formula, space group, case, method, remark, result
Ti2TaNbCo4Al4, "Cm, monoclinic", -, r2SCAN, -, energy of formation -0.28 eV per atom
C6Cl2N2S4, "P21/c, monoclinic", -, r2SCAN+D3(BJ), -, energy of formation 0.10 eV per atom
SrCuO2, P4/mmm, on the lattice of SrAgO2, r2SCAN, -, density of states within about 0.2 eV of the Fermi level 0.237 states/eV per atom; mean Fermi velocity 5.550 10⁵ m/s; shear modulus (Hill average) 44.11 GPa; Young's modulus (Hill average) 107.4 GPa; elastic constant C11 115.6 GPa; elastic constant C12 75.84 GPa
Ge2H12B2N2, "P21/c, monoclinic", -, rSCAN, doubtful: it includes the strain energy of another functional's geometry, energy of formation -0.16 eV per atom